Simulation summary

hybrid DFT (HSE06) gives a (112̄0) slab of Mg₅CaAs₄ (P3̄m1, #164) (8.6 Å slab) an ionization energy of 4.69 eV.

DFT-PBEsol predicts that a Pt atom occupying a Ni lattice site (PtNi) in NiCoRu (I4mm, #107) (sublattice concentration 1/9) has a lattice constant a of 2.557 Å, a lattice constant c of 10.61 Å, a mean distance from the doped site to its 12 nearest neighbours of 2.577 Å and a change in volume per atom of 1.688 %.

HISS predicts that a neutral S vacancy (VS) in Cs₄SSe (R3̄m, #166) (supercell of 24 atoms) (remark: doubtful) has a theoretical gap between filled and empty levels of 0.856 eV.

DFT-PBEsol predicts that ZnCd₂PbSe₄ (Cm, #8) has a lowest optical phonon at the zone centre (negative if imaginary) of 25.46 cm⁻¹.